Computed values

Within PBEsol, matlockite-type CaFI in P4/nmm is found to have a K0 of 21 GPa.
Within GFN1-xTB (tight binding), Ga6AlN2As5 in Cm, no. 8 is found to have a K0 of 63 GPa.